DFT results

According to PBEsol ΔSCF on r2SCAN+rVV10 geometries, a surface N atom (bonded to 2 H and Si, and to Hf of the adsorbate; donating an H bond to N; 0.1 Å above the adsorbate-free surface's top heavy atom; one of 3 alike) beside the adsorbed product of the step Hf-N-H* + AlCl3 → Hf-N-AlCl2* + HCl (earlier: HfCl4 binds at N-H and loses Cl as HCl, then NH3 replaces the grafted group's Cl with NH2, releasing HCl (three times)) on β-Si3N4(0001) with 6.0 NH2 and 6.0 NH per nm² (coverage 0.67 per nm²) (remark: its lab check passed, but had no case like this; the product may have lower forms) has a core-level N 1s binding energy (from the vacuum level of the adsorbate-free surface, calibrated to one measured line) of 402.20 eV and a core-level N 1s binding-energy shift (relative to the substrate's own line) of 1.65 eV. At the PBEsol ΔSCF on r2SCAN+rVV10 geometries level, an N atom (in Cl2H3HfN2; bonded to H, N and Hf; accepting an H bond from O) of the adsorbed product of the step O-HfCl3* + N2H4 → O-HfCl2(NHNH2)* + HCl (earlier: HfCl4 binds at O-H and loses Cl as HCl) on α-cristobalite SiO2(101) with 4.9 Q³ silanols/nm² (adsorbate coverage of 0.61 per nm²) (remark: its lab check passed, but had no case like this; the product may have lower forms) shows a core-level N 1s binding energy (from the vacuum level of the adsorbate-free surface, calibrated to one measured line) of 404.74 eV.